First-principles data

HSE06 on r²SCAN geometries (VASP) gives Sn solute atom at an B lattice site, coherent TB on (111), in cubic BP (F-43m, no. 216) (twinned by rotation, not reflection, net charge +1) (remark: not checked against measurements; uncertain by about 0.005 eV from the potential step across the fault) a segregation energy (on the site nearest the fault plane, negative if bound, from the side of the polar fault on which the guest's energy is lower) of -0.140 eV.

r2SCAN gives Te dopant on the Ge lattice site at the Shockley partial with 30° between its line and Burgers vector in cubic Ge (Fd-3m, no. 227) (Burgers vector 1/6⟨112⟩, line along ⟨110⟩, glide plane (111), core structure: glide set, with its core atoms paired along the line, one defect per 16.1 Å of line) (remark: this method missed its lab check in Si) a binding energy to the dislocation (positive if they attract, Fermi level at mid-gap, charge 0 at the core and +2 in the bulk) of 0.74 eV, a binding energy to the dislocation (positive if they attract, charge +2) of 0.38 eV and a binding energy to the dislocation (positive if they attract, charge +1) of 0.70 eV.